DFT results

Calculations on Y2ZrCo9 (space group R-3m) with r²SCAN yield a ρλ along the worst axis of 16.2 ×10⁻¹⁶ Ω m² and a spin polarization of the current of 58 %.

Calculations on Ca3Pd2Ga2 (space group Pbcm) with r²SCAN yield a ρλ along the worst axis of 64.6 ×10⁻¹⁶ Ω m².

Calculations on Ti2Pd8Zn (space group C2/m) with r²SCAN yield a ρλ along the worst axis of 20.0 ×10⁻¹⁶ Ω m².

With r²SCAN, we obtain for La2CoGa10 (space group I4/mmm) a ρλ along the worst axis of 42.3 ×10⁻¹⁶ Ω m².

With r²SCAN, we obtain for La2Ge3 (space group P-1) a ρλ along the worst axis of 61.4 ×10⁻¹⁶ Ω m².

Calculations on GdOs2GeSi (space group I4mm) with r²SCAN yield a ρλ along the worst axis of 15.5 ×10⁻¹⁶ Ω m² and a spin polarization of the current of 17 %.

Calculations on Y6AsTe3Se2 (space group C2/m) with r²SCAN+rVV10 yield a ρλ along the worst axis of 49.7 ×10⁻¹⁶ Ω m².

With r²SCAN, we obtain for Ca5CdPb3 (space group P63/mcm) a ρλ along the worst axis of 41.3 ×10⁻¹⁶ Ω m².

Calculations on Mn8PoO16 (space group P-1) with r²SCAN+U yield a ρλ along the worst axis of 172 ×10⁻¹⁶ Ω m² and a spin polarization of the current of 100 %.

With r²SCAN, we obtain for MnPd12Pt3 (space group P4/mmm) a ρλ along the worst axis of 14.5 ×10⁻¹⁶ Ω m² and a spin polarization of the current of 32 %.

Calculations on YFe6Ga6 (space group Immm) with r²SCAN yield a ρλ along the worst axis of 27.0 ×10⁻¹⁶ Ω m² and a spin polarization of the current of 65 %.

Calculations on Ni2InSn2 (space group Pmmn) with r²SCAN yield a ρλ along the worst axis of 29.6 ×10⁻¹⁶ Ω m².